DFT results

According to DFT (LDA), Pt4Rb2SeS5 in Cm, no. 8 (remark: doubtful: it includes the strain energy of another functional's geometry) has a formation energy of -0.78 eV per atom.
According to DFT-PBEsol, K2FeNiCl6 in C2 (remark: doubtful) has a lattice constant a of 11.70 Å.
At the DFT-PBEsol level, RuSi7Ge8 in P-4m2, no. 115 (pair in the far arrangement) shows an interaction energy of the pair (negative for attraction) of 0.164 eV.
At the DFT-r2SCAN level, calcium replacing barium (CaBa) (site 2 of 2) in Fe2ZrBa3O9 in P-3m1, no. 164 (site fraction 1/9) (remark: doubtful: the cells may differ in a second way, such as a distortion that only some of them made, so their differences needn't come from the stated change) shows a largest spin moment on one atom of 3.784 μB.
At the vdW-DF3-opt2 level, a (11-20) film of ScTlGeCl6 (about 10 Å thick (on the ordered crystal's own axes), with F for the outermost Cl) shows an electron affinity of 3.61 eV.
According to PBEsol+DMFT, the (11-20) surface of Fe5Pt in R-3m (7.7 Å film) (remark: not the ground state) has a largest lasting moment of a d shell in the paramagnet of 2.800 μB and a largest instantaneous moment of a d shell of 2.929 μB.
At the PBEsol+DMFT level, a (100) slab of Ni2RhIr in I-4m2, no. 119 (thickness t = 7.2 Å) shows a largest lasting moment of a d shell in the paramagnet of 0.369 μB, a largest instantaneous moment of a d shell of 1.281 μB and a mass enhancement of the quasiparticles of 1.588.
According to DFT-HSE06, a (110) slab of Pt8V in I4/mmm, no. 139 (thickness t = 5.9 Å) (remark: doubtful: it includes the strain energy of another functional's geometry) has a surface energy of 1.84 J/m².